First-principles data

PBEsol predicts that HfO2 + 18.8 at.% Sn (cation basis), orthorhombic Pbca, antipolar (zero stress, one Hf26Sn6O64 special quasirandom structure (SQS)) (remark: not checked against measurements) has a shortest axis of the pseudocubic unit cell of 4.996 Å, an intermediate edge length of the pseudocubic cell of 5.051 Å and a longest edge of the pseudocubic cell of 5.215 Å.
r2SCAN+rVV10 predicts that Ti-doped Pbcn Hf0.5Zr0.5O2 (6.25 cat.% Ti) (in-plane lattice fixed to the polar phase's (001) plane at 0% biaxial strain, most stable orientation of this phase, one Hf15Zr15Ti2O64 special quasirandom structure) (remark: not checked against measurements) has a shortest axis of the pseudocubic unit cell of 5.019 Å, an intermediate edge length of the pseudocubic cell of 5.243 Å and a longest edge of the pseudocubic cell of 5.582 Å.
PBEsol predicts that non-polar orthorhombic (Pbcn) HfO2 with Y on 6.25% of the cation sites and F on 3.12% of the anion sites (stress-free, one quasi-random Hf30Y2O62F2 cell) (remark: not checked against measurements) has a shortest axis of the pseudocubic unit cell of 4.934 Å, an intermediate edge length of the pseudocubic cell of 5.216 Å and a longest edge of the pseudocubic cell of 5.712 Å.
LDA gives Hf0.5Zr0.5O2, tetragonal, S.G. P42/nmc, 6.25% of cation sites occupied by Ce (in-plane lattice fixed to the polar phase's (111) plane at +1% biaxial strain, most stable orientation of this phase, one Hf15Zr15Ce2O64 special quasirandom structure) (remark: not checked against measurements) a shortest axis of the pseudocubic unit cell of 5.054 Å, an intermediate edge length of the pseudocubic cell of 5.061 Å and a longest edge of the pseudocubic cell of 5.156 Å.
r2SCAN gives non-ferroelectric orthorhombic HfO2 with Pbcn symmetry (+2% biaxial strain relative to the polar phase's (101) plane, lowest-energy orientation for this phase) (remark: not checked against measurements) a shortest axis of the pseudocubic unit cell of 4.952 Å, an intermediate edge length of the pseudocubic cell of 5.130 Å and a longest edge of the pseudocubic cell of 5.669 Å.
PBEsol gives monoclinic (P21/c) HfO2 with Y on 12.5% of the cation sites and compensating vacancies on 3.12% of the O sites, with the dopants clustered on neighbouring sites (Hf28Y4O62 cell at its equilibrium lattice parameters) (remark: not checked against measurements) a shortest axis of the pseudocubic unit cell of 5.152 Å, an intermediate edge length of the pseudocubic cell of 5.190 Å and a longest edge of the pseudocubic cell of 5.308 Å.
PBEsol predicts that antipolar orthorhombic (Pbca) ZrO2 with Gd on 6.25% of the cation sites, Ti on 3.12% of the cation sites and compensating vacancies on 1.56% of the O sites (stress-free, one quasi-random Zr29Gd2TiO63 cell) (remark: not checked against measurements) has a shortest axis of the pseudocubic unit cell of 5.053 Å, an intermediate edge length of the pseudocubic cell of 5.077 Å and a longest edge of the pseudocubic cell of 5.259 Å.
r2SCAN+rVV10 gives gadolinium-doped ZrO2 in the polar Pca2_1 phase, Gd on 6.25% of cation sites with compensating V_O on 1.56% of O sites (in-plane lattice fixed to the polar phase's (001) plane at 0% biaxial strain, most stable orientation of this phase, one Zr30Gd2O63 special quasirandom structure) (remark: not checked against measurements) a shortest axis of the pseudocubic unit cell of 5.088 Å, an intermediate edge length of the pseudocubic cell of 5.126 Å and a longest edge of the pseudocubic cell of 5.277 Å.
r2SCAN predicts that antipolar Hf0.5Zr0.5O2, orthorhombic, SG 61 (Pbca) (in-plane lattice fixed to the polar phase's (111) plane at +2% biaxial strain, most stable orientation of this phase, one Hf16Zr16O64 special quasirandom structure) (remark: not checked against measurements) has a shortest axis of the pseudocubic unit cell of 5.079 Å, an intermediate edge length of the pseudocubic cell of 5.118 Å and a longest edge of the pseudocubic cell of 5.297 Å.
LDA gives Ge-substituted ZrO2 in the antipolar orthorhombic Pbca structure (3.12% of cation sites) with uncompensated vacancies on 1.56% of the O sublattice (zero stress, one Zr31GeO63 special quasirandom structure (SQS)) (remark: not checked against measurements) a shortest axis of the pseudocubic unit cell of 4.982 Å, an intermediate edge length of the pseudocubic cell of 5.045 Å and a longest edge of the pseudocubic cell of 5.216 Å.
HSE06 gives monoclinic P21/c HfO2 with 12.5% cation-site B doping and 3.12% of O sites vacant for charge compensation (zero stress, one Hf28B4O62 special quasirandom structure (SQS)) (remark: not checked against measurements) a shortest axis of the pseudocubic unit cell of 5.136 Å, an intermediate edge length of the pseudocubic cell of 5.138 Å and a longest edge of the pseudocubic cell of 5.282 Å.
r2SCAN predicts that antipolar orthorhombic (Pbca) ZrO2 with Sb on 18.8% of the cation sites and compensating vacancies on 4.69% of the O sites (stress-free, one quasi-random Zr26Sb6O61 cell) (remark: not checked against measurements; a more distorted form of the stress-free antipolar phase is lower) has a shortest axis of the pseudocubic unit cell of 5.110 Å, an intermediate edge length of the pseudocubic cell of 5.151 Å and a longest edge of the pseudocubic cell of 5.308 Å.
HSE06 predicts that tetragonal (P42/nmc) ZrO2 with Gd on 6.25% of the cation sites and Nb on 6.25% of the cation sites (stress-free, one quasi-random Zr28Gd2Nb2O64 cell) (remark: not checked against measurements) has a shortest axis of the pseudocubic unit cell of 5.090 Å, an intermediate edge length of the pseudocubic cell of 5.103 Å and a longest edge of the pseudocubic cell of 5.217 Å.
r2SCAN+rVV10 gives antipolar o-HfO2 (Pbca) containing 6.25% Al and 3.12% Si on a cation basis plus compensating V_O on 1.56% of the O sublattice (zero stress, one Hf29Al2SiO63 special quasirandom structure (SQS)) (remark: not checked against measurements) a shortest axis of the pseudocubic unit cell of 4.987 Å, an intermediate edge length of the pseudocubic cell of 5.030 Å and a longest edge of the pseudocubic cell of 5.164 Å.
r2SCAN+rVV10 predicts that monoclinic P21/c Hf0.5Zr0.5O2 with 6.25% cation-site Y doping and 1.56% of O sites vacant for charge compensation (in-plane lattice fixed to the polar phase's (001) plane at -2% biaxial strain, most stable orientation of this phase, one Hf15Zr15Y2O63 special quasirandom structure) (remark: not checked against measurements) has a shortest axis of the pseudocubic unit cell of 4.954 Å, an intermediate edge length of the pseudocubic cell of 5.157 Å and a longest edge of the pseudocubic cell of 5.384 Å.
PBEsol predicts that antipolar o-Hf0.5Zr0.5O2 (Pbca) containing 6.25% Al and 6.25% Y on a cation basis plus compensating V_O on 3.12% of the O sublattice (zero stress, one Hf14Zr14Al2Y2O62 special quasirandom structure (SQS)) (remark: not checked against measurements) has a shortest axis of the pseudocubic unit cell of 5.031 Å, an intermediate edge length of the pseudocubic cell of 5.061 Å and a longest edge of the pseudocubic cell of 5.196 Å.
LDA predicts that tetragonal P42/nmc Hf0.5Zr0.5O2 with Mg substituting 3.12% of the cation sites and charge-compensating vacancies on 1.56% of the O sites (in-plane lattice fixed to the polar phase's (111) plane at -3% biaxial strain, most stable orientation of this phase, one Zr16Hf15MgO63 special quasirandom structure) (remark: not checked against measurements; the tetragonal cell is distorted, and is tetragonal only on average) has a shortest axis of the pseudocubic unit cell of 5.023 Å, an intermediate edge length of the pseudocubic cell of 5.029 Å and a longest edge of the pseudocubic cell of 5.137 Å.
r2SCAN gives tetragonal P42/nmc ZrO2 with Dy substituting 18.8% of the cation sites and charge-compensating vacancies on 4.69% of the O sites (zero stress, one Zr26Dy6O61 special quasirandom structure (SQS)) (remark: not checked against measurements; the tetragonal cell has distorted in this method; nearer to cubic than to tetragonal) a shortest axis of the pseudocubic unit cell of 5.162 Å, an intermediate edge length of the pseudocubic cell of 5.166 Å and a longest edge of the pseudocubic cell of 5.169 Å.
r2SCAN+rVV10 gives P21/c ZrO2 (-1% biaxial strain relative to the polar phase's (011) plane, lowest-energy orientation for this phase) (remark: not checked against measurements) a shortest axis of the pseudocubic unit cell of 5.134 Å, an intermediate edge length of the pseudocubic cell of 5.218 Å and a longest edge of the pseudocubic cell of 5.409 Å.
PBEsol predicts that tetragonal (P42/nmc) HfO2 with Al on 12.5% of the cation sites and compensating vacancies on 3.12% of the O sites, with the dopants filling adjacent cation planes in turn, normal to the polar phase's a axis (Hf28Al4O62 cell at its equilibrium lattice parameters) (remark: not checked against measurements; the tetragonal cell is distorted, and is tetragonal only on average) has a shortest axis of the pseudocubic unit cell of 5.009 Å, an intermediate edge length of the pseudocubic cell of 5.057 Å and a longest edge of the pseudocubic cell of 5.127 Å.
LDA predicts that monoclinic (P21/c) HfO2 with Gd on 6.25% of the cation sites and compensating vacancies on 1.56% of the O sites (clamped to the polar phase's (111) plane at -1% biaxial strain, in its own lowest orientation, one quasi-random Hf30Gd2O63 cell) (remark: not checked against measurements; the monoclinic phase is strongly distorted) has a shortest axis of the pseudocubic unit cell of 5.032 Å, an intermediate edge length of the pseudocubic cell of 5.107 Å and a longest edge of the pseudocubic cell of 5.272 Å.
LDA predicts that Al-doped antipolar orthorhombic Pbca HfO2 with 6.25% Al on the cation sites and 1.56% charge-compensating O vacancies on the O sites (in-plane lattice fixed to the polar phase's (111) plane at -3% biaxial strain, most stable orientation of this phase, one Hf30Al2O63 special quasirandom structure) (remark: not checked against measurements) has a shortest axis of the pseudocubic unit cell of 4.879 Å, an intermediate edge length of the pseudocubic cell of 4.930 Å and a longest edge of the pseudocubic cell of 5.093 Å.
HSE06 predicts that monoclinic (P21/c) ZrO2 with Ta on 12.5% of the cation sites and N on 6.25% of the anion sites (stress-free, one quasi-random Zr28Ta4O60N4 cell) (remark: not checked against measurements) has a shortest axis of the pseudocubic unit cell of 5.128 Å, an intermediate edge length of the pseudocubic cell of 5.171 Å and a longest edge of the pseudocubic cell of 5.311 Å.
LDA predicts that tetragonal P42/nmc ZrO2 with Ca substituting 3.12% of the cation sites and charge-compensating vacancies on 1.56% of the O sites (in-plane lattice fixed to the polar phase's (111) plane at +3% biaxial strain, most stable orientation of this phase, one Zr31CaO63 special quasirandom structure) (remark: not checked against measurements; the tetragonal cell is distorted, and is tetragonal only on average) has a shortest axis of the pseudocubic unit cell of 5.091 Å, an intermediate edge length of the pseudocubic cell of 5.106 Å and a longest edge of the pseudocubic cell of 5.190 Å.
LDA predicts that the P21/c monoclinic phase of HfO2 with Gd dopants on 6.25% of cation sites and Nb co-dopants on 6.25% (zero stress, one Hf28Gd2Nb2O64 special quasirandom structure (SQS)) (remark: not checked against measurements) has a shortest axis of the pseudocubic unit cell of 5.062 Å, an intermediate edge length of the pseudocubic cell of 5.159 Å and a longest edge of the pseudocubic cell of 5.222 Å.
r2SCAN+rVV10 predicts that Ge-substituted ZrO2 in the antipolar orthorhombic Pbca structure (6.25% of cation sites) with uncompensated vacancies on 3.12% of the O sublattice (zero stress, one Zr30Ge2O62 special quasirandom structure (SQS)) (remark: not checked against measurements) has a shortest axis of the pseudocubic unit cell of 5.022 Å, an intermediate edge length of the pseudocubic cell of 5.107 Å and a longest edge of the pseudocubic cell of 5.272 Å.
r2SCAN gives Nb-doped m-Hf0.5Zr0.5O2 (space group P21/c), 12.5% Nb and 3.12% charge-compensating vacancies on the cation sites (zero stress, one Zr14Hf13Nb4O64 special quasirandom structure (SQS)) (remark: not checked against measurements) a shortest axis of the pseudocubic unit cell of 5.115 Å, an intermediate edge length of the pseudocubic cell of 5.193 Å and a longest edge of the pseudocubic cell of 5.293 Å.
r2SCAN predicts that tetragonal P42/nmc Hf0.5Zr0.5O2 with Lu substituting 6.25% of the cation sites and charge-compensating vacancies on 1.56% of the O sites (in-plane lattice fixed to the polar phase's (001) plane at 0% biaxial strain, most stable orientation of this phase, one Hf15Zr15Lu2O63 special quasirandom structure) (remark: not checked against measurements; the tetragonal cell is distorted, and is tetragonal only on average) has a shortest axis of the pseudocubic unit cell of 5.062 Å, an intermediate edge length of the pseudocubic cell of 5.104 Å and a longest edge of the pseudocubic cell of 5.272 Å.
r2SCAN+rVV10 gives HfO2 + 6.25 at.% Ti (cation basis), orthorhombic Pbca, antipolar (in-plane lattice fixed to the polar phase's (001) plane at -1% biaxial strain, most stable orientation of this phase, one Hf30Ti2O64 special quasirandom structure) (remark: not checked against measurements) a shortest axis of the pseudocubic unit cell of 4.949 Å, an intermediate edge length of the pseudocubic cell of 5.053 Å and a longest edge of the pseudocubic cell of 5.170 Å.
r2SCAN+rVV10 gives antipolar orthorhombic Pbca Hf0.5Zr0.5O2 with cation fractions of 3.12% aluminum and 3.12% tantalum (zero stress, one Hf15Zr15AlTaO64 special quasirandom structure (SQS)) (remark: not checked against measurements) a shortest axis of the pseudocubic unit cell of 4.999 Å, an intermediate edge length of the pseudocubic cell of 5.052 Å and a longest edge of the pseudocubic cell of 5.219 Å.
r2SCAN+rVV10 gives HfO2:Si (12.5 cat%) in the monoclinic P21/c phase (zero stress, one Hf28Si4O64 special quasirandom structure (SQS)) (remark: not checked against measurements; the monoclinic phase is strongly distorted) a shortest axis of the pseudocubic unit cell of 5.044 Å, an intermediate edge length of the pseudocubic cell of 5.062 Å and a longest edge of the pseudocubic cell of 5.315 Å.
r2SCAN gives La,Ge-codoped m-Hf0.5Zr0.5O2 (P21/c), 12.5% La and 6.25% Ge per cation site, compensating V_O on 3.12% of O sites (zero stress, one Hf13Zr13La4Ge2O62 special quasirandom structure (SQS)) (remark: not checked against measurements) a shortest axis of the pseudocubic unit cell of 5.186 Å, an intermediate edge length of the pseudocubic cell of 5.214 Å and a longest edge of the pseudocubic cell of 5.346 Å.